DFT results

According to optB88-vdW//rev-vdW-DF2, the surface reaction O₃* → O₂* + O* on the (211) face of rhodium at an initial methylcyclopentadienyl (MeCp) coverage of 1.7 nm⁻² (surface cell area 1.78 nm²) (remark: the same calculation in rev-vdW-DF2 missed its lab check on clean surfaces' barriers; the layer has a lower arrangement that the search missed; no saddle was found on the path) has an E_max(proposed path) − E(gas-phase reactant) of -3.36 eV.
At the r2SCAN on HSE06 geometries level, Ta on the Ti site in rutile (O₂Ti) (charge 0, spin 1/2, about C2v symmetry, nucleus: Ti with 6 O at 1.86 to 2.03 Å, 2.86 Å from the atom with the most spin, the lower in isotropic coupling's size of 2 such) (remark: hardly checked against measurements for such a metal; the defect's images may have set the spin's place; the orbital term is left out, and may be large; in a test radical the isotropic part was over 25% off the all-electron value) shows a ⁴⁷Ti anisotropic hyperfine coupling b (A∥ = a + 2b) of -1.51 MHz.